Computed values

formula, symmetry, system, method, remark, result
AlTeBr7, Pc, interstitial H, the study of a defect in DD-RSH-CAM (with r2SCAN+rVV10's lattice and size correction), -, "interstitial hydrogen's donor level below the conduction-band bottom, by DD-RSH-CAM 2.92 eV; defect's acceptor level by DD-RSH-CAM, above the valence-band top 3.04 eV; defect's deepest level by DD-RSH-CAM, from the nearer band edge 2.16 eV; formation energy of interstitial H⁺ at the valence-band top, from H2 gas, by DD-RSH-CAM -0.88 eV"
SnTlK3O2F4, Aea2, H_i, the study of a defect in DD-RSH-CAM (on r2SCAN+rVV10's structures), -, "interstitial hydrogen's donor level below the conduction-band bottom, by DD-RSH-CAM 1.06 eV; defect's acceptor level by DD-RSH-CAM, above the valence-band top 4.73 eV; defect's deepest level by DD-RSH-CAM, from the nearer band edge 1.06 eV"
wurtz-stannite CdLi2GeO4, -, H_i, the study of a defect in DD-RSH-CAM (with r2SCAN's lattice and size correction), -, "interstitial hydrogen's donor level below the conduction-band bottom, by DD-RSH-CAM 0.43 eV; defect's acceptor level by DD-RSH-CAM, above the valence-band top 5.72 eV; defect's deepest level by DD-RSH-CAM, from the nearer band edge 0.43 eV; formation energy of interstitial H⁺ at the valence-band top, from H2 gas, by DD-RSH-CAM -3.49 eV"
BiIn2O2F5, Pnma, interstitial H, a hydrogen-like model (on r2SCAN+rVV10's band mass), a hydrogen-like estimate, "interstitial hydrogen's donor level below the conduction-band bottom, by DD-RSH-CAM 0.02 eV; defect's deepest level by DD-RSH-CAM, from the nearer band edge 0.02 eV"
Sn3HfO8, P2, H_i, a hydrogen-like model (on r2SCAN+rVV10's band mass), a hydrogen-like estimate, "interstitial hydrogen's donor level below the conduction-band bottom, by DD-RSH-CAM 0.02 eV; defect's deepest level by DD-RSH-CAM, from the nearer band edge 0.02 eV"
BiInF6, Pmc21, interstitial H, the study of a defect in DD-RSH-CAM (with r2SCAN+rVV10's lattice and size correction), -, "interstitial hydrogen's donor level below the conduction-band bottom, by DD-RSH-CAM 1.27 eV; defect's acceptor level by DD-RSH-CAM, above the valence-band top 5.56 eV; defect's deepest level by DD-RSH-CAM, from the nearer band edge 1.27 eV; formation energy of interstitial H⁺ at the valence-band top, from H2 gas, by DD-RSH-CAM -3.99 eV"
BiIn2O3F3, P2/c, interstitial H, the study of a defect in DD-RSH-CAM (on r2SCAN+rVV10's structures), -, "interstitial hydrogen's donor level below the conduction-band bottom, by DD-RSH-CAM 0.32 eV; defect's acceptor level by DD-RSH-CAM, above the valence-band top 4.49 eV; defect's deepest level by DD-RSH-CAM, from the nearer band edge 0.32 eV"
InMg4LiO6, Cmmm, H_i, the study of a defect in DD-RSH-CAM (with r2SCAN+rVV10's lattice and size correction), -, "interstitial hydrogen's donor level below the conduction-band bottom, by DD-RSH-CAM 0.21 eV; defect's acceptor level by DD-RSH-CAM, above the valence-band top 5.80 eV; defect's deepest level by DD-RSH-CAM, from the nearer band edge 0.21 eV; formation energy of interstitial H⁺ at the valence-band top, from H2 gas, by DD-RSH-CAM -2.89 eV"
Al2Ge5O13, P-1, H_i, the study of a defect in DD-RSH-CAM (with r2SCAN+rVV10's lattice and size correction), -, "interstitial hydrogen's donor level below the conduction-band bottom, by DD-RSH-CAM 0.16 eV; defect's acceptor level by DD-RSH-CAM, above the valence-band top 6.31 eV; defect's deepest level by DD-RSH-CAM, from the nearer band edge 0.16 eV; formation energy of interstitial H⁺ at the valence-band top, from H2 gas, by DD-RSH-CAM -3.55 eV"
Al6In5ScO18, Cm, H_i, the study of a defect in DD-RSH-CAM (in r2SCAN's lattice), -, "interstitial hydrogen's donor level below the conduction-band bottom, by DD-RSH-CAM 0.49 eV; defect's acceptor level by DD-RSH-CAM, above the valence-band top 5.86 eV; defect's deepest level by DD-RSH-CAM, from the nearer band edge 0.49 eV; formation energy of interstitial H⁺ at the valence-band top, from H2 gas, by DD-RSH-CAM -3.74 eV"
GaYO3, Pnma, H_i, the study of a defect in DD-RSH-CAM (on r2SCAN+rVV10's structures), -, "interstitial hydrogen's donor level below the conduction-band bottom, by DD-RSH-CAM 1.07 eV; defect's acceptor level by DD-RSH-CAM, above the valence-band top 4.99 eV; defect's deepest level by DD-RSH-CAM, from the nearer band edge 1.07 eV"
SO2 (sulfur(IV) oxide), Aea2, H_i, the study of a defect in DD-RSH-CAM (with r2SCAN+rVV10's lattice and size correction), -, "interstitial hydrogen's donor level below the conduction-band bottom, by DD-RSH-CAM 3.31 eV; defect's acceptor level by DD-RSH-CAM, above the valence-band top 6.04 eV; defect's deepest level by DD-RSH-CAM, from the nearer band edge 3.31 eV; formation energy of interstitial H⁺ at the valence-band top, from H2 gas, by DD-RSH-CAM -3.09 eV"
Sn2Ca3O7, Cmc2_1, H_i, the study of a defect in DD-RSH-CAM (with r2SCAN+rVV10's lattice and size correction), -, "interstitial hydrogen's donor level below the conduction-band bottom, by DD-RSH-CAM 0.66 eV; defect's acceptor level by DD-RSH-CAM, above the valence-band top 5.38 eV; defect's deepest level by DD-RSH-CAM, from the nearer band edge 0.66 eV; formation energy of interstitial H⁺ at the valence-band top, from H2 gas, by DD-RSH-CAM -3.32 eV"
SnHfO4, P2/c, H_i, the study of a defect in DD-RSH-CAM (with r2SCAN+rVV10's lattice and size correction), -, "interstitial hydrogen's donor level below the conduction-band bottom, by DD-RSH-CAM 0.58 eV; defect's acceptor level by DD-RSH-CAM, above the valence-band top 6.06 eV; defect's deepest level by DD-RSH-CAM, from the nearer band edge 0.58 eV; formation energy of interstitial H⁺ at the valence-band top, from H2 gas, by DD-RSH-CAM -3.51 eV"
LiAs3O8, C2/c, H_i, a hydrogen-like model (on r2SCAN+rVV10's band mass), a hydrogen-like estimate, "interstitial hydrogen's donor level below the conduction-band bottom, by DD-RSH-CAM 0.03 eV; defect's deepest level by DD-RSH-CAM, from the nearer band edge 0.03 eV"
CdNa2SiO4, Pc, H_i, the study of a defect in DD-RSH-CAM (with r2SCAN's lattice and size correction), -, "interstitial hydrogen's donor level below the conduction-band bottom, by DD-RSH-CAM 1.34 eV; defect's acceptor level by DD-RSH-CAM, above the valence-band top 5.29 eV; defect's deepest level by DD-RSH-CAM, from the nearer band edge 1.34 eV; formation energy of interstitial H⁺ at the valence-band top, from H2 gas, by DD-RSH-CAM -3.28 eV"
Cd4MgCa5O10, C2/m, H_i, the study of a defect in DD-RSH-CAM (with r2SCAN+rVV10's lattice and size correction), -, "interstitial hydrogen's donor level below the conduction-band bottom, by DD-RSH-CAM 0.38 eV; defect's acceptor level by DD-RSH-CAM, above the valence-band top 4.58 eV; defect's deepest level by DD-RSH-CAM, from the nearer band edge 0.38 eV; formation energy of interstitial H⁺ at the valence-band top, from H2 gas, by DD-RSH-CAM -2.42 eV"
AsON, I212121, interstitial H, the study of a defect in DD-RSH-CAM (with r2SCAN+rVV10's lattice and size correction), -, "interstitial hydrogen's donor level below the conduction-band bottom, by DD-RSH-CAM 1.92 eV; defect's acceptor level by DD-RSH-CAM, above the valence-band top 4.03 eV; defect's deepest level by DD-RSH-CAM, from the nearer band edge 1.92 eV; formation energy of interstitial H⁺ at the valence-band top, from H2 gas, by DD-RSH-CAM -2.82 eV"